First-principles data

Task: estimate the PBEsol + Kubo-Greenwood result for boron atoms randomly occupying silicon lattice sites in NiSi₂ in Fm3̄m, no. 225 (5.8 defects per 100 lattice sites, i.e. 9% of the Si sublattice, static lattice, directionally averaged) (remark: not checked against measurements; over 15% unsure, as the sampled cells differ; the extrapolation to zero broadening is over 20% unsure).
Answer: ρ_res 7.5 micro-ohm cm and specific residual resistivity of the defects ρ_0/c 1.3 μΩ cm per % of sites

Task: estimate the LDA + Kubo-Greenwood on PBEsol geometries result for randomly located tungsten vacancy defects (V_W) in W₂N in I4₁/amd, no. 141 (12.0 defects per 100 lattice sites, i.e. 18% of the W sublattice, static lattice, directionally averaged) (remark: not checked against measurements).
Answer: ρ_res 188 micro-ohm cm and specific residual resistivity of the defects ρ_0/c 16 μΩ cm per % of sites

Task: estimate the r2SCAN + Kubo-Greenwood on PBEsol geometries result for atomic site-swapping disorder in Ta₂Si in I4/mcm, no. 140 (chemical long-range order 0.74 on a scale from 0 for random to 1 for ordered, stationary atoms, mean over directions) (remark: not checked against measurements; spin-orbit coupling, which is left out, would probably raise it).
Answer: ρ_res 158 micro-ohm cm

Task: estimate the PBEsol + Kubo-Greenwood result for randomly located silicon vacancy defects (V_Si) in NbSi₂ in P6₂22, no. 180 (12.2 defects per 100 lattice sites, i.e. 18% of the Si sublattice, static lattice, directionally averaged) (remark: not checked against measurements; many defects may have changed form on relaxing; not fully relaxed).
Answer: ρ_res 193 micro-ohm cm and specific residual resistivity of the defects ρ_0/c 16 μΩ cm per % of sites

Task: estimate the PBEsol + Kubo-Greenwood result for C atoms randomly occupying interstitial sites in WSi₂ in I4/mmm, no. 139 (concentration of 3.2 per 100 host sites, no thermal vibrations, isotropic average) (remark: not checked against measurements; the extrapolation to zero broadening is over 20% unsure; the cells have too few levels near the Fermi level for a sure extrapolation; the host has few or slow carriers, so it may be off severalfold; the interstitials may not be on their most stable site; another site could change it twofold or more).
Answer: ρ_res 108 micro-ohm cm and specific residual resistivity of the defects ρ_0/c 34 μΩ cm per % of sites

Q: What does r2SCAN + Kubo-Greenwood on PBEsol geometries give for randomly located silicon vacancy defects (V_Si) in TiSi₂ in Fddd, no. 70 (2.9 defects per 100 lattice sites, i.e. 4% of the Si sublattice, static lattice, directionally averaged) (remark: not checked against measurements)?
A: The ρ_res is 65.3 micro-ohm cm and the specific residual resistivity of the defects ρ_0/c is 23 μΩ cm per % of sites.

Q: What does r2SCAN + Kubo-Greenwood on PBEsol geometries give for randomly placed Ru vacancies in RuAl in Pm-3m (2.8 per 100 lattice sites, or 6% of the Ru sites, atoms at rest, averaged over directions) (remark: not checked against measurements)?
A: The ρ_res is 18.6 micro-ohm cm and the specific residual resistivity of the defects ρ_0/c is 6.6 μΩ cm per % of sites.

Task: estimate the r2SCAN + Kubo-Greenwood on PBEsol geometries result for atomic site-swapping disorder in TiAl in P4/mmm, no. 123 (chemical long-range order 0.90 on a scale from 0 for random to 1 for ordered, stationary atoms, mean over directions) (remark: not checked against measurements).
Answer: ρ_res 80.1 micro-ohm cm

Task: estimate the LDA + Kubo-Greenwood on PBEsol geometries result for O atoms randomly occupying interstitial sites in Ni₂Si in Pnma, no. 62 (concentration of 12.0 per 100 host sites, no thermal vibrations, isotropic average) (remark: not checked against measurements; a cell changed shape, which a film might not allow; not fully relaxed).
Answer: ρ_res 188 micro-ohm cm and specific residual resistivity of the defects ρ_0/c 16 μΩ cm per % of sites

Q: What does LDA + Kubo-Greenwood on PBEsol geometries give for titanium atoms randomly occupying hafnium lattice sites in HfN in Fm3̄m, no. 225 (2.9 defects per 100 lattice sites, i.e. 6% of the Hf sublattice, static lattice, directionally averaged) (remark: not checked against measurements; the extrapolation to zero broadening is over 20% unsure)?
A: The ρ_res is 2.9 micro-ohm cm and the specific residual resistivity of the defects ρ_0/c is 1.0 μΩ cm per % of sites.

Task: estimate the r2SCAN + Kubo-Greenwood on PBEsol geometries result for B atoms randomly occupying interstitial sites in Ta in Im3̄m, no. 229 (concentration of 6.0 per 100 host sites, no thermal vibrations, isotropic average) (remark: not checked against measurements).
Answer: ρ_res 34.5 micro-ohm cm and specific residual resistivity of the defects ρ_0/c 5.8 μΩ cm per % of sites

Task: estimate the r2SCAN + Kubo-Greenwood on PBEsol geometries result for atomic site-swapping disorder in Ru₂Al₃ in I4/mmm, no. 139 (chemical long-range order 0.00 on a scale from 0 for random to 1 for ordered, stationary atoms, mean over directions) (remark: not checked against measurements; run without spin, though such a defect may be magnetic; the lattice partly rebuilt itself on relaxing; a cell changed shape, which a film might not allow).
Answer: ρ_res 224 micro-ohm cm

Q: What does LDA + Kubo-Greenwood on PBEsol geometries give for randomly placed N atoms on C sites in WC in P-6m2 (2.9 per 100 lattice sites, or 6% of the C sites, atoms at rest, averaged over directions) (remark: not checked against measurements; the extrapolation to zero broadening is over 20% unsure; the cells have too few levels near the Fermi level for a sure extrapolation; may be somewhat high, as the method gives the perfect crystal a resistivity too)?
A: The ρ_res is 5.8 micro-ohm cm and the specific residual resistivity of the defects ρ_0/c is 2.0 μΩ cm per % of sites.

Task: estimate the LDA + Kubo-Greenwood on PBEsol geometries result for randomly located tantalum vacancy defects (V_Ta) in TaSi₂ in P6₂22, no. 180 (12.2 defects per 100 lattice sites, i.e. 37% of the Ta sublattice, static lattice, directionally averaged) (remark: not checked against measurements).
Answer: ρ_res 180 micro-ohm cm and specific residual resistivity of the defects ρ_0/c 15 μΩ cm per % of sites

Q: What does r2SCAN + Kubo-Greenwood on PBEsol geometries give for aluminum atoms randomly occupying scandium lattice sites in Al₃Sc in Pm3̄m, no. 221 (12.0 defects per 100 lattice sites, i.e. 48% of the Sc sublattice, static lattice, directionally averaged) (remark: not checked against measurements)?
A: The ρ_res is 41.4 micro-ohm cm and the specific residual resistivity of the defects ρ_0/c is 3.4 μΩ cm per % of sites.

Q: What does PBEsol + Kubo-Greenwood give for randomly located titanium vacancy defects (V_Ti) in Al₃Ti in I4/mmm, no. 139 (D0₂₂ structure, 6.2 defects per 100 lattice sites, i.e. 25% of the Ti sublattice, static lattice, directionally averaged) (remark: not checked against measurements)?
A: The ρ_res is 137 micro-ohm cm and the specific residual resistivity of the defects ρ_0/c is 22 μΩ cm per % of sites.

Q: What does LDA + Kubo-Greenwood on PBEsol geometries give for amorphous Ta48Si12N40 (melt-quenched, atoms at rest) (remark: the same calculation in r2SCAN missed its lab check on glasses; a learned potential made the glass)?
A: The electrical resistivity in the T → 0 limit is 255 micro-ohm cm.

Task: estimate the PBEsol + Kubo-Greenwood result for O atoms randomly occupying interstitial sites in Ni₂Al₃ in P3̄m1, no. 164 (12.0 per 100 host sites, initial site from a DFT search, static lattice, directionally averaged) (remark: not checked against measurements; the interstitials may not be on their most stable site; another site could change it twofold or more; many interstitials left their starting site; not fully relaxed).
Answer: ρ_res 138 micro-ohm cm and specific residual resistivity of the defects ρ_0/c 12 μΩ cm per % of sites

Task: estimate the PBEsol + Kubo-Greenwood result for randomly placed Rh vacancies in RhAl in Pm-3m (6.1 per 100 lattice sites, or 12% of the Rh sites, atoms at rest, averaged over directions) (remark: not checked against measurements).
Answer: ρ_res 69.5 micro-ohm cm and specific residual resistivity of the defects ρ_0/c 11 μΩ cm per % of sites

Task: estimate the r2SCAN + Kubo-Greenwood on PBEsol geometries result for silicon atoms randomly occupying molybdenum lattice sites in Mo in Im3̄m, no. 229 (concentration of 6.0 per 100 host sites, no thermal vibrations, isotropic average) (remark: not checked against measurements).
Answer: ρ_res 42.7 micro-ohm cm and specific residual resistivity of the defects ρ_0/c 7.1 μΩ cm per % of sites

Task: estimate the PBEsol + Kubo-Greenwood result for atomic site-swapping disorder in Al₃Li in Pm3̄m, no. 221 (chemical long-range order 0.00 on a scale from 0 for random to 1 for ordered, stationary atoms, mean over directions) (remark: not checked against measurements).
Answer: ρ_res 26.3 micro-ohm cm

Task: estimate the PBEsol + Kubo-Greenwood result for randomly placed C vacancies in TiC in Fm-3m (12.0 per 100 lattice sites, or 24% of the C sites, atoms at rest, averaged over directions) (remark: not checked against measurements).
Answer: ρ_res 209 micro-ohm cm and specific residual resistivity of the defects ρ_0/c 17 μΩ cm per % of sites

Q: What does LDA + Kubo-Greenwood on PBEsol geometries give for amorphous NiSi (melt-quenched, atoms at rest) (remark: the same calculation in r2SCAN missed its lab check on glasses; a learned potential made the glass)?
A: The electrical resistivity in the T → 0 limit is 158 micro-ohm cm.

Task: estimate the PBEsol + Kubo-Greenwood result for LiAl as a non-crystalline solid (melt-quenched, static structure) (remark: the same calculation in r2SCAN missed its lab check on glasses; a learned potential made the glass).
Answer: electrical resistivity in the T → 0 limit 138 micro-ohm cm